In2SbBr (space group Cm) by PBE+D3 → mean electron mass 0.22 electron masses
Ge6SSe2Te3 (space group C2) by GLLB-SC (remark: doubtful) → mean electron mass 0.18 electron masses
Al4PN3 (space group Cm) by MACE-MPA-0 (machine-learned potential) → bulk modulus 147 GPa
zirconium tungsten aluminum carbide Zr3W3Al2C4 (space group P-3m1) by DFT-PBE (remark: without LO-TO splitting) → top optical phonon 642 cm⁻¹
tsumoite (bismuth monotelluride), biaxial ε∥ = +2.4%, (0001) plane by PET-OMAD-S+D3(BJ) (machine-learned potential) → energy relative to the unstrained cell 4.082 meV/atom, mean in-plane stress, positive in tension 0.766 GPa
HfZr2O6 (space group P-3m1) by DFT-PBE (remark: doubtful: it includes the strain energy of another functional's geometry) → energy of formation -3.42 eV per atom
Sr3AsBi (space group Pm-3m) by DFT-PBE → energy of formation -0.88 eV per atom
zirconium platinum sulfide ZrPtS4 (space group P2/m) by DFT-PBEsol → mean electron mass 0.40 electron masses
NaCl-type erbium monosulfide by DFT-PBE (remark: not the ground state) → energy of formation -2.13 eV per atom
strontium titanium manganese oxide Sr2TiMnO6 (space group Fm-3m), biaxial ε∥ = +2.4%, (001) plane by MACE-MPA-0 (machine-learned potential) → energy relative to the unstrained cell 11.00 meV/atom, mean in-plane stress, positive in tension 6.011 GPa
potassium bismuth hafnium oxide KBiHf2O6 (space group P4/mmm) by PBE0 → theoretical smallest direct gap 4.847 eV
tantalum niobium nitride TaNb3N4 (space group C2), C2 configuration, 38% heteroatomic pairs by DFT-PBE (remark: doubtful: it includes the strain energy of another functional's geometry) → energy relative to the C2 order with 50% unlike pairs 0.256 meV/atom
Co3Ti3GeSi2 (space group P-6) by AM05 → density of states within about 0.2 eV of the Fermi level 0.783 states/eV per atom
strontium nickel germanide SrNi2Ge2 (space group I4/mmm) by DFT (LDA) → density of states within about 0.2 eV of the Fermi level 0.629 states/eV per atom
HfSi2N4 (space group Cc), at 2 GPa by HSE06@PBE → theoretical band gap 3.20 eV
YInGeMoS8 (space group I-4m2) by DFT-PBEsol (remark: doubtful) → density of states within about 0.4 eV of the Fermi level 0.265 states/eV per atom